Formula, Space group, Case, Theory, Remark, Surface energy [J/m2]
TiRh2Si(100) slab, I4/mmm, 3.9 Å thick, HSE12s+SOC, doubtful: it includes the strain energy of another functional's geometry, 2.36
NiAu2Sn4(001) slab, C2/m, 17.3 Å thick, hybrid DFT (HSE06), doubtful: it includes the strain energy of another functional's geometry, 0.91
KInGe2O6, C2/c, "(001) surface, 8.2 Å film", MACE-MPA-0 (machine-learned potential), -, 0.98
CsSrBr3(11-20) slab, R3c, 8.4 Å thick, DFT (r2SCAN), doubtful: it includes the strain energy of another functional's geometry, 0.22
Y2IrSi, Amm2, "(010) surface, 10.3 Å film", DFT (r2SCAN), -, 1.45
SrAu3(11-20) slab, R-3m, 4.7 Å thick, hybrid DFT (HSE06), doubtful: it includes the strain energy of another functional's geometry, 0.67
InCdTiCl6(11-20) slab, P312, 6.6 Å thick, HSEsol, doubtful: it includes the strain energy of another functional's geometry, 0.12
Al12Si, Im-3, "(001) surface, 7.6 Å film", PET-OMat-S (machine-learned potential), -, 0.84
K2HfH6(10-10) slab, P-62m, 21.7 Å thick, PET-OMAD-S (machine-learned potential), -, 0.43
Ta6W5Ru(001) slab, Immm, 6.8 Å thick, DFT-PBEsol, -, 3.43
Ba6Au2Al, Fmmm, "(100) surface, 11.4 Å film", HISS, doubtful: it includes the strain energy of another functional's geometry, 0.36
AgZnGaS3(010) slab, Cm, 5.7 Å thick, SevenNet-0 (machine-learned potential), -, 0.33
Nb5Mo3(110) slab, P4/mmm, 4.5 Å thick, DFT-PBEsol, -, 2.72
Cd5OS4, I-4m2, "(100) surface, 6.1 Å film", SevenNet-0 (machine-learned potential), "doubtful: the cells may differ in a second way, such as a distortion that only some of them made, so their differences needn't come from the stated change", 0.39
In2AlN3, P-3m1, "(11-20) surface, 9.4 Å film", CHGNet 0.3.0 (machine-learned potential), -, 0.25
imiterite Ag2HgS2(100) slab, -, 11.6 Å thick, PET-MAD-S 1.6 (machine-learned potential), -, 0.42
AgCu9(100) slab, C2/m, 8.1 Å thick, hybrid DFT (HSE06), doubtful: it includes the strain energy of another functional's geometry, 1.51
ordered Ta0.1Nb0.9(110) slab, P4/mmm, 4.6 Å thick, HSE12s, doubtful: it includes the strain energy of another functional's geometry, 2.34
MgIrGe(10-10) slab, P-62m, 22.8 Å thick, DFT (r2SCAN), -, 1.73
Hf2Nb2CN2(100) slab, Imm2, 6.6 Å thick, HSE03, doubtful: it includes the strain energy of another functional's geometry, 1.72
IrPt3(311) slab, Pm-3m, 11.7 Å thick, PET-OMat-S (machine-learned potential), -, 1.92
Al2NP(11-20) slab, R3m, 6.9 Å thick, DFT (r2SCAN), -, 0.57
Cd2ZnSe3(110) slab, Cmc21, 4.1 Å thick, DFT-PBEsol, -, 0.29
ScNbCo2Sb2, Pmn21, "(110) surface, 11.3 Å film", SOGGA, doubtful: it includes the strain energy of another functional's geometry, 2.26
Ti4SnBiN2(11-20) slab, P-6m2, 4.8 Å thick, AM05, doubtful: it includes the strain energy of another functional's geometry, 1.58
InAl3P2Sb2(11-20) slab, P3m1, 4.2 Å thick, r²SCAN+D3(BJ)+SOC, doubtful: it includes the strain energy of another functional's geometry, 0.63
W4Mo4Cr(010) slab, Fmmm, 14.0 Å thick, hybrid DFT (HSE06), doubtful: it includes the strain energy of another functional's geometry, 3.60
AuAgIn(001) slab, P4/nmm, 8.7 Å thick, MACE-MPA-0 (machine-learned potential), -, 0.75
NaLiTe(100) slab, Pnma, 11.4 Å thick, TPSS, doubtful: it includes the strain energy of another functional's geometry, 0.57
TeO2, Ima2, "(100) surface, 10.4 Å film", DFT (LDA), doubtful: it includes the strain energy of another functional's geometry, 0.45
IrNi5Zn4(110) slab, P4/mmm, 7.4 Å thick, hybrid DFT (HSE06), doubtful: it includes the strain energy of another functional's geometry, 1.84
LaSc2Al3(110) slab, P4/mmm, 7.3 Å thick, MACE-MPA-0 (machine-learned potential), -, 1.05